{"formula": "a-InGaZnO4 model prepared by cooling at 270 K/ps", "case": "O atom (bonded to 2 Ga and 1 Zn at 1.84 to 1.95 Å), no defects, quench #1", "xc": "LAK on r2SCAN geometries", "remark": "such values missed their lab check; a learned potential made the glass", "¹⁷O quadrupolar coupling constant C_Q [MHz]": 3.94}